Calculated properties

| Formula | Symmetry | System | Theory | Remark | Result |
|---|---|---|---|---|---|
| orthorhombic BaNb2O4 | #57 | negative charge carriers (e⁻) | r2SCAN with spin–orbit coupling | The undoped crystal's own electrons and holes change the coefficient by 10 μV/K or more up to 10¹⁸ per cm³ at 900 K, and the second set's often at heavier doping and lower temperature too. Those values hang on the gap, and on giving electrons and holes the same relaxation time. r2SCAN usually makes a gap too narrow. HSE06 gives these bands a gap of 1.46 eV | (S²σ/τ)_max at room temperature 17 ×10¹⁰ W/(m K² s); (S²σ/τ)_max at T = 600 K 35 ×10¹⁰ W/(m K² s); (S²σ/τ)_max at T = 900 K 50 ×10¹⁰ W/(m K² s) |
| Ca5P8 | C2/m | - | HSE06 with spin–orbit coupling | - | intrinsic σ/τ along the most conductive axis at 900 K 0.00015 ×10¹⁸ per Ω m s; σ2/τ (undoped, 900 K) 0.00014 ×10¹⁸ per Ω m s; relaxation-time-normalized conductivity at 900 K (undoped, third-highest principal value) 2.9e-05 ×10¹⁸ per Ω m s |
| monoclinic Ba2CaGa2As4 | #12 | at 300 K | r2SCAN+rVV10 | - | cubic-to-harmonic force ratio in percent at classical thermal displacements 21; % of heat-carrying phonon scattering from 4ph processes 5; Wigner coherence term as a percentage of total κL 5 |
| CaFe2O4-type BaDy2S4 | - | - | r2SCAN+rVV10 | - | average vibrational frequency of the barium atoms 94 cm-1; average vibrational frequency of the dysprosium atoms 108 cm-1; average vibrational frequency of the sulfur atoms 226 cm-1 |